{"compound": "H-saturated Ge(111) (one H bonded to each top Ge atom) after 6.4 H per nm² has been adsorbed", "system": "reaction H(g) → H(surface), 1.25 nm² cell", "method": "rev-vdW-DF2//r²SCAN+rVV10", "remark": "r2SCAN+rVV10 missed its lab check on metals; a rebuilt layer, which a real surface needn't reach", "mean reaction energy (from zero up to this coverage) [eV]": -2.19}
{"compound": "Br adsorbed on clean Si(111)-2×2 (adatom and rest-atom structure), 15.6 atoms/nm²", "system": "reaction HBr(g) → Br(surface) + 1/2 H2(g), 1.53 nm² cell", "method": "r²SCAN+rVV10", "remark": "this method missed its lab check on metals; a rebuilt layer, which a real surface needn't reach", "mean reaction energy (from zero up to this coverage) [eV]": -1.06}
{"compound": "β-Si₃N₄(101̄0) carrying NH₂ at 4.5 per nm² and NH at 4.5 per nm², with 0.8 NH₂ per nm² converted to Br", "system": "reaction NH2(surface) + HBr(g) → Br(surface) + NH3(g), 1.32 nm² cell", "method": "rev-vdW-DF2//r²SCAN+rVV10", "remark": "not checked against measurements", "mean reaction energy (from zero up to this coverage) [eV]": -0.21}
{"compound": "clean InP(110) surface after uptake of 12.2 I atoms/nm²", "system": "reaction I(g) → I(surface), 1.47 nm² cell", "method": "r²SCAN+rVV10", "remark": "this method missed its lab check on metals; a lower structure may exist; a rebuilt layer, which a real surface needn't reach", "mean reaction energy (from zero up to this coverage) [eV]": -2.04}
{"compound": "4H-SiC(0001)–H (one H per topmost Si) after I substitution at 3.1 sites per nm²", "system": "reaction H(surface) + 1/2 I2(g) → I(surface) + 1/2 H2(g), 0.98 nm² cell", "method": "HSE06//r²SCAN+rVV10", "remark": "r2SCAN+rVV10 missed its lab check on metals; on the hexagonally stacked one of this polytype's two terraces", "mean reaction energy (from zero up to this coverage) [eV]": -0.62}
{"compound": "hydroxylated tetragonal SrTiO₃(001) surface with SrO termination in reconstructed form, carrying OH that bridge two Sr and lattice OH, after 3.3 OH per nm² were exchanged for Br", "system": "reaction OH(surface) + 1/2 Br2(g) → Br(surface) + 1/2 O2(g) + 1/2 H2(g), 1.21 nm² cell", "method": "RPBE//r²SCAN+rVV10", "remark": "not checked against measurements", "mean reaction energy (from zero up to this coverage) [eV]": 0.92}
{"compound": "Cl/Ru(101̄0) with 8.7 Cl atoms nm⁻² adsorbed on the originally clean surface", "system": "reaction HCl(g) → Cl(surface) + 1/2 H2(g), 0.92 nm² cell", "method": "RPBE//r²SCAN+rVV10", "remark": "r2SCAN+rVV10 missed its lab check; r2SCAN+rVV10's magnetism here may be an artefact", "mean reaction energy (from zero up to this coverage) [eV]": -0.87}
{"compound": "initially bare hexagonal La2O3(0001), after replacing 7.5 O per nm² by 2 Cl each", "system": "reaction O(surface) + 2 HCl(g) → 2 Cl(surface) + H2O(g), 1.20 nm² cell", "method": "rev-vdW-DF2//r²SCAN+rVV10", "remark": "not checked against measurements; a rebuilt layer, which a real surface needn't reach", "mean reaction energy (from zero up to this coverage) [eV]": -2.55, "mean reaction energy (from 5.8 per nm² up to this coverage) [eV]": -2.27}
{"compound": "AlN(101̄0) terminated by one NH₂ per top Al and one H per top N, after NH₂→Br substitution of 6.5 per nm²", "system": "reaction NH2(surface) + HBr(g) → Br(surface) + NH3(g), 0.93 nm² cell", "method": "(RPA+rSE)@PBEsol//r²SCAN+rVV10", "remark": "not checked against measurements", "mean reaction energy (from zero up to this coverage) [eV]": -0.63}
{"compound": "N/Rh(100) with 7.0 N atoms nm⁻² adsorbed on the originally clean surface", "system": "reaction 1/2 N2(g) → N(surface), 1.15 nm² cell", "method": "r²SCAN+rVV10", "remark": "this method missed its lab check; its electronic state is in doubt; r2SCAN+rVV10's magnetism here may be an artefact", "mean reaction energy (from zero up to this coverage) [eV]": -0.66, "mean reaction energy (from 3.5 per nm² up to this coverage) [eV]": -0.61}
{"compound": "GaN(101̄0) terminated by one NH₂ per top Ga and one H per top N, after NH₂→Cl substitution of 1.0 per nm²", "system": "reaction NH2(surface) + HCl(g) → Cl(surface) + NH3(g), 0.99 nm² cell", "method": "RPBE//r²SCAN+rVV10", "remark": "not checked against measurements", "mean reaction energy (from zero up to this coverage) [eV]": -1.08}
{"compound": "originally bare rutile-type GeO₂(110) slab with 0.9 O nm⁻² removed and 2 Br added in place of each", "system": "reaction O(surface) + 2 HBr(g) → 2 Br(surface) + H2O(g), 1.07 nm² cell", "method": "rev-vdW-DF2//r²SCAN+rVV10", "remark": "not checked against measurements; sensitive to the slab's thickness", "mean reaction energy (from zero up to this coverage) [eV]": -1.16}
{"compound": "clean RuAl(110) surface after uptake of 12.0 O atoms/nm²", "system": "reaction 1/2 O2(g) → O(surface), 1.00 nm² cell", "method": "rev-vdW-DF2//r²SCAN+rVV10", "remark": "r2SCAN+rVV10 missed its lab check; a rebuilt layer, which a real surface needn't reach; r2SCAN+rVV10's magnetism here may be an artefact", "mean reaction energy (from 8.0 per nm² up to this coverage) [eV]": -3.83}
{"compound": "rearranged bare monoclinic ZrO₂(001) after adsorption of 11.2 HF/nm²", "system": "reaction HF(g) → HF(surface, split or whole), 1.07 nm² cell", "method": "RPA@PBEsol//r²SCAN+rVV10", "remark": "not checked against measurements; a rebuilt layer, which a real surface needn't reach", "mean reaction energy (from zero up to this coverage) [eV]": -1.54}
{"compound": "initially bare diamond(100), with symmetric dimers (2×1), after adsorbing 15.8 Cl per nm²", "system": "reaction 1/2 Cl2(g) → Cl(surface), 1.01 nm² cell", "method": "RPBE//r²SCAN+rVV10", "remark": "r2SCAN+rVV10 missed its lab check on metals; a rebuilt layer, which a real surface needn't reach; r2SCAN+rVV10's magnetism here may be an artefact", "mean reaction energy (from zero up to this coverage) [eV]": -0.62, "mean reaction energy (from 11.9 per nm² up to this coverage) [eV]": -0.36}
{"compound": "O/Ta(110) with 26.1 O atoms nm⁻² adsorbed on the originally clean surface", "system": "reaction O(g) → O(surface), 0.92 nm² cell", "method": "r²SCAN+rVV10", "remark": "this method missed its lab check; a rebuilt layer, which a real surface needn't reach", "mean reaction energy (from zero up to this coverage) [eV]": -7.45}
{"compound": "initially clean m-WO₃(001) after O → 2 Br exchange at 5.5 O sites per nm²", "system": "reaction O(surface) + 2 HBr(g) → 2 Br(surface) + H2O(g), 1.08 nm² cell", "method": "rev-vdW-DF2//r²SCAN+rVV10", "remark": "not checked against measurements; a rebuilt layer, which a real surface needn't reach", "mean reaction energy (from zero up to this coverage) [eV]": -0.24, "mean reaction energy (from 3.7 per nm² up to this coverage) [eV]": 0.80}
{"compound": "initially bare rutile SnO2(110), after replacing 4.7 O per nm² by 2 F each", "system": "reaction O(surface) + 2 HF(g) → 2 F(surface) + H2O(g), 1.29 nm² cell", "method": "r²SCAN+rVV10", "remark": "not checked against measurements; sensitive to the slab's thickness", "mean reaction energy (from zero up to this coverage) [eV]": -1.85, "mean reaction energy (from 3.1 per nm² up to this coverage) [eV]": -1.48}
{"compound": "clean ZrN(100) surface after uptake of 2.4 Br atoms/nm²", "system": "reaction 1/2 Br2(g) → Br(surface), 0.84 nm² cell", "method": "RPBE//r²SCAN+rVV10", "remark": "not checked against measurements", "mean reaction energy (from zero up to this coverage) [eV]": -2.46, "mean reaction energy (from 1.2 per nm² up to this coverage) [eV]": -2.32}
{"compound": "S/Nb(110) with 13.0 S atoms nm⁻² adsorbed on the originally clean surface", "system": "reaction H2S(g) → S(surface) + H2(g), 0.92 nm² cell", "method": "RPBE//r²SCAN+rVV10", "remark": "r2SCAN+rVV10 missed its lab check; a rebuilt layer, which a real surface needn't reach", "mean reaction energy (from zero up to this coverage) [eV]": -1.99}
{"compound": "H/Mo(100) with 20.2 H atoms nm⁻² adsorbed on the originally clean surface", "system": "reaction H(g) → H(surface), 0.79 nm² cell", "method": "rev-vdW-DF2//r²SCAN+rVV10", "remark": "r2SCAN+rVV10 missed its lab check; r2SCAN+rVV10's magnetism here may be an artefact", "mean reaction energy (from zero up to this coverage) [eV]": -3.05}
{"compound": "initially clean α-MoO₃(010) surface after adsorption of 5.4 HBr molecules per nm²", "system": "reaction HBr(g) → HBr(surface, split or whole), 1.29 nm² cell", "method": "rev-vdW-DF2//r²SCAN+rVV10", "remark": "not checked against measurements; a rebuilt layer, which a real surface needn't reach; the slab may be too thin", "mean reaction energy (from zero up to this coverage) [eV]": -0.41, "mean reaction energy (from 3.1 per nm² up to this coverage) [eV]": -0.47}
{"compound": "initially bare NiSi(010), in the setting Pnma, whose b is the shortest axis, after adsorbing 14.2 O per nm²", "system": "reaction H2O(g) → O(surface) + H2(g), 1.13 nm² cell", "method": "rev-vdW-DF2//r²SCAN+rVV10", "remark": "not checked against measurements; a rebuilt layer, which a real surface needn't reach; the starting surface has a lower form", "mean reaction energy (from zero up to this coverage) [eV]": -1.49}
{"compound": "hydroxylated monoclinic HfO₂(001), with 7.6 bridging OH per nm², after replacing 1.9 OH per nm² by Br", "system": "reaction OH(surface) + 1/2 Br2(g) → Br(surface) + 1/2 O2(g) + 1/2 H2(g), 1.05 nm² cell", "method": "rev-vdW-DF2//r²SCAN+rVV10", "remark": "not checked against measurements", "mean reaction energy (from zero up to this coverage) [eV]": 1.94}
{"compound": "Br-substituted bixbyite Y₂O₃(111) (initially bare, 0.5 O nm⁻² replaced, 2 Br for each)", "system": "reaction O(surface) + Br2(g) → 2 Br(surface) + 1/2 O2(g), 1.94 nm² cell", "method": "r²SCAN+rVV10", "remark": "not checked against measurements", "mean reaction energy (from zero up to this coverage) [eV]": -2.62}
{"compound": "reconstructed C54 TiSi₂(001) slab with 0.6 S per nm² adsorbed", "system": "reaction H2S(g) → S(surface) + H2(g), 1.57 nm² cell", "method": "RPBE//r²SCAN+rVV10", "remark": "not checked against measurements; a rebuilt layer, which a real surface needn't reach", "mean reaction energy (from zero up to this coverage) [eV]": -1.62}
{"compound": "initially bare TiN(100), after adsorbing 8.4 I per nm²", "system": "reaction HI(g) → I(surface) + 1/2 H2(g), 0.71 nm² cell", "method": "RPBE//r²SCAN+rVV10", "remark": "not checked against measurements", "mean reaction energy (from zero up to this coverage) [eV]": -0.54}
{"compound": "hydroxylated MgO(111) surface (13.1 bridging OH per nm²) after adsorption of 8.7 HCl per nm²", "system": "reaction HCl(g) → HCl(surface, split or whole), 0.92 nm² cell", "method": "r²SCAN+rVV10", "remark": "not checked against measurements; a rebuilt layer, which a real surface needn't reach", "mean reaction energy (from zero up to this coverage) [eV]": -0.82, "mean reaction energy (from 6.6 per nm² up to this coverage) [eV]": -0.68}
{"compound": "S/Au(100) with 17.8 S atoms nm⁻² adsorbed on the originally clean surface", "system": "reaction 1/2 S2(g) → S(surface), 1.34 nm² cell", "method": "rev-vdW-DF2//r²SCAN+rVV10", "remark": "r2SCAN+rVV10 missed its lab check; a rebuilt layer, which a real surface needn't reach", "mean reaction energy (from zero up to this coverage) [eV]": -0.85, "mean reaction energy (from 11.9 per nm² up to this coverage) [eV]": -0.71}
{"compound": "initially bare wurtzite-structure ZnO(101̄0) in which each of 1.5 O per nm² has been replaced by 2 Br", "system": "reaction O(surface) + Br2(g) → 2 Br(surface) + 1/2 O2(g), 1.34 nm² cell", "method": "RPBE//r²SCAN+rVV10", "remark": "not checked against measurements; a rebuilt layer, which a real surface needn't reach", "mean reaction energy (from zero up to this coverage) [eV]": -0.87}
{"compound": "clean Si₀.₅Ge₀.₅(100)-p(2×2) with asymmetric dimers after uptake of 4.9 H/nm²", "system": "reaction 1/2 H2(g) → H(surface), 1.23 nm² cell", "method": "RPBE//r²SCAN+rVV10", "remark": "r2SCAN+rVV10 missed its lab check on metals; one random arrangement of the alloy", "mean reaction energy (from zero up to this coverage) [eV]": -0.59, "mean reaction energy (from 3.3 per nm² up to this coverage) [eV]": -0.61}
{"compound": "clean GaAs(110) surface after uptake of 13.3 H atoms/nm²", "system": "reaction H(g) → H(surface), 1.35 nm² cell", "method": "RPBE//r²SCAN+rVV10", "remark": "r2SCAN+rVV10 missed its lab check on metals; a rebuilt layer, which a real surface needn't reach", "mean reaction energy (from zero up to this coverage) [eV]": -2.15}